Simulation summary

crystal; symmetry; system; functional; result
Co₃Ni₅Si₈; Pm; uniaxially strained by +2% along [001]; SevenNet-l3i5 (machine-learned potential); "ΔE vs. the undeformed cell 1.200 meV atom⁻¹; uniaxial stress σ (positive in tension) 1.656 GPa"
MgCd₂ZnS₄; P3m1; uniaxially strained by -2.4% along [112̄0]; PET-MAD-S 1.6 (machine-learned potential); "ΔE vs. the undeformed cell 2.512 meV atom⁻¹; uniaxial stress σ (positive in tension) -1.421 GPa"
beta-Si3N4; P63/m; -0.5% uniaxial strain along [0001]; SevenNet-l3i5 (machine-learned potential); "ΔE vs. the undeformed cell 0.385 meV atom⁻¹; uniaxial stress σ (positive in tension) -2.334 GPa"
CuAu-ordered GaSb₀.₅As₀.₅; -; (110) plane strained biaxially by +1.6%; AM05; "ΔE vs. the undeformed cell 3.471 meV atom⁻¹; mean in-plane stress σ_∥ (positive = tensile) 1.445 GPa"
ZrGeSi₂O₈; I4̄; (001) plane strained biaxially by +1.5%; SevenNet-0+D3(BJ) (machine-learned potential); "ΔE vs. the undeformed cell 5.143 meV atom⁻¹; mean in-plane stress σ_∥ (positive = tensile) 5.820 GPa"
InGa₄P₄Sb; R3m; uniaxially strained by +1% along [0001]; LDA; "ΔE vs. the undeformed cell 0.964 meV atom⁻¹; uniaxial stress σ (positive in tension) 1.351 GPa"
anatase (titanium dioxide); -; uniaxially strained by +2.4% along [001]; GFN1-xTB (tight binding); "ΔE vs. the undeformed cell 1.283 meV atom⁻¹; uniaxial stress σ (positive in tension) 1.673 GPa"
ordered Mg₀.₂Zn₀.₈O; I4̄m2; -2.25% strain along the [001] axis, no transverse cell relaxation; rigid-ion Morse (force field); "ΔE vs. the undeformed cell 3.094 meV atom⁻¹; uniaxial stress σ (positive in tension) -3.783 GPa"